We ran rev-vdW-DF2//r2SCAN+rVV10 on the reaction SiH3Me → SiH2Me* + H* (opening one of the surface's Si-O bonds; SiH3Me = methylsilane) on amorphous SiO$_2$ after drying, with exposed, strained Si and a free OH coverage of 1.4 per nm² (supercell area of 1.45 nm²) (remark: r2SCAN+rVV10 missed its lab check on barriers; one patch of a glass that a learned potential made; the slab has a lower form) and found that its E$_{TS}$ − E$_{IS}$, with the adsorbed state as initial state (IS) is 0.29 eV and its transition-state energy referenced to the reactants at infinite separation is -0.09 eV.

When the Si–N bond-breaking reaction between OH⁻ and a cluster mimicking silicon nitride (Si(NH$_2$)(OH)$_2$-NHSiH$_3$) under aqueous conditions (explicit solvation by 3 further H2O, 1 mol dm⁻³ etchant, by an associative mechanism) is calculated with ωB97M-V/SMD//B3LYP-D4 (remark: this method missed its lab check), the ΔE$_{elec}$ of the adduct intermediate Int3 vs. separated reactants is -79.8 kJ mol⁻¹, the electronic energy ΔE of transition state 4 (H transfer) with respect to the free reactants is -36.1 kJ mol⁻¹, the IM4 adduct electronic energy relative to the sum of the isolated reactant energies is -44.5 kJ mol⁻¹, the electronic energy of the fifth transition state relative to the separated reactants (Si-N breaks and H transfer) is -42.7 kJ/mol and the electronic energy of the post-reactive complex measured from the reactants at infinite separation is -102.6 kJ mol⁻¹.

We ran HSE06 on r2SCAN geometries on an In atom (neighbours O at 2.04, 2.08, 2.19 and 2.28 Å; nearest metal Ga at 2.83 Å; 1.82 Å from the defect) with the most spin in its sphere at an O vacancy (charge +1; the missing O was bonded to 2 In and 1 Ga; nearest metals In at 1.8 Å, Ga at 2.0 Å, Zn at 3.0 Å, In at 3.1 Å and Ga at 3.4 Å) in a-InGaZnO$_4$ at a low density of 4.75 g/cm³ (remark: not checked against measurements; a learned potential made the glass; this method's Ga and In couplings were 30 to 70% too small in two measured radicals; the isotropic part lacks core polarization; this form is never the stable one in HSE06) and found that its ¹¹⁵In Fermi contact hyperfine coupling is 1958 MHz, its ¹¹⁵In HFCC (smallest-magnitude principal component) is 1866 MHz, its intermediate-magnitude principal value of the ¹¹⁵In hyperfine tensor is 1870 MHz and its A$_{max}$(¹¹⁵In) (hyperfine principal value of largest magnitude) is 2138 MHz.

When InGaZnO$_4$:Sn (R3m, 11.1% substitution on the Ga site, [Sn] = 1.4×10²¹ cm⁻³) (gallium and zinc occupying different crystal layers, neutral dopant superlattice, r2SCAN cell parameters of the undoped host, SOC excluded) is calculated with TASK on r2SCAN geometries (remark: not checked against measurements), the cell volume times rms matrix element of the dopant potential between conduction states separated by 0.73 Å⁻¹ and lying 1.51 eV from the band edge is 160 eV Å³.